Simulation summary

With DFT-r2SCAN, we obtain for orthorhombic Fe$_{2}$CoB$_{2}$ (Immm) a formation energy of -0.17 eV per atom.
Calculations on orthorhombic SrLaTiO$_{4}$ (Aem2) with r²SCAN+U yield a gap slope with pressure of -35.7 meV/GPa, a calculated gap slope with log volume of 4.84 eV, a calculated least direct gap slope with log volume of 4.44 eV, a log moment slope with log volume of 0.05 and a hydrostatic bulk modulus of 136 GPa.